First-principles data

CoPt4Ni4(100) (I4/mmm, tetragonal), 4.0 Å thick film / HISS (remark: doubtful: it includes the strain energy of another functional's geometry) / E_surf 1.79 J/m^2
BeCdSSe (P3m1), neutral Be vacancy, 36-atom cell / r²SCAN / avg. 1NN radial relaxation around the defect (+ outward, − inward) 0.187 angstrom / largest displacement magnitude among host-lattice atoms 0.325 angstrom
Ti3Ru(110) (P4/mmm, tetragonal), 8.6 Å thick film / HSE03 / N(E) within ~0.2 eV of EF 0.599 states/eV per atom
ordered MoS0.5Se0.5Te, neutral tellurium vacancy (V(Te)) (site 2 of 2) in a sheet, supercell of 36 atoms / HSE (remark: doubtful) / IP 5.57 eV
SmCuSi (P63/mmc), (11-20) surface, 4.1 Å film / GGA-PBEsol / work function φ 3.60 eV
AgIn3Sb2Te2 (P-4m2, tetragonal), cadmium atom occupying an indium lattice site (Cd(In)) (next to 2 Sb and 2 Te), 1/12 substitution / GGA-PBEsol / substitutional energy 0.26 eV
YNi2Ga (R-3m, rhombohedral) / GGA-PBEsol / N(E) within ~0.2 eV of EF 0.594 states/eV per atom / average vF 4.898 10⁵ m/s / VRH shear modulus G 45.49 GPa / polycrystalline Young's modulus (Hill) 118.8 GPa / C11 212.6 GPa / C12 88.77 GPa
ordered CdSe0.75Te0.25(11-20) (R3m, rhombohedral), 4.4 Å thick film / r²SCAN / E_surf 0.27 J/m^2
HfTa3C2 (P-3m1, trigonal), yttrium atom occupying a hafnium lattice site (Y(Hf)), 1/6 substitution / r2SCAN-L / N(E) within ~0.4 eV of EF 0.526 states/eV per atom
Ca2YAu2AgIn3(010) (Amm2, orthorhombic), 13.5 Å thick film / HSE (remark: doubtful) / N(E) within ~0.2 eV of EF 0.524 states/eV per atom
Mg15Mn (P-6m2), neutral Mg vacancy (site 3 of 5), 48-atom cell / BLYP / N(E) within ~0.4 eV of EF 0.475 states/eV per atom / spin polarization around the Fermi energy -19.89 % / net magnetic moment of the simulation cell (spin only) 10.98 Bohr magnetons / maximum local spin moment 3.558 Bohr magnetons
ZrNb2Al (P4/mmm) / r²SCAN / N(E) within ~0.4 eV of EF 0.897 states/eV per atom
PtPdNi2 (R-3m, rhombohedral) / GGA-PBEsol / transverse sound velocity vt of the polycrystalline aggregate 2.415 km/s / θD from elastic constants 344.8 K
ordered Ga0.8Al0.2As(100) (I-4, tetragonal), 18.0 Å thick film / HSE / electron affinity 3.40 eV
Ag6Cu(11-20) (R-3m, rhombohedral), 7.1 Å thick film / HISS (remark: doubtful: it includes the strain energy of another functional's geometry) / E_surf 0.95 J/m^2
Zn3Mo2O9 (P21/m, monoclinic), sulfur atom occupying an oxygen lattice site (S(O)) (site 5 of 7), 1/36 substitution / r²SCAN / substitutional energy 2.53 eV